Computed values

Q: What does HSE06@PBE give for TlBiS2 (R-3m, rhombohedral) (pressurized to 2 GPa)?
A: The computed smallest direct gap is 0.698 eV.
As measured, TlBiS2 (R-3m) at ambient pressure has a band gap of 0.4 eV.

Q: What does rSCAN give for HfZr3S8 (Amm2)?
A: The mean electron effective mass is 0.23 electron masses.